Q: What does PBEsol give for Cs2HgCl4 [P21] (+0.8% biaxial strain in the (010) plane)?
A: The longest Cs–X distance (X = first-shell neighbor) is 4.334 angstrom and the perpendicular strain ε<sub>⊥</sub> along the (010) normal is -0.507 %.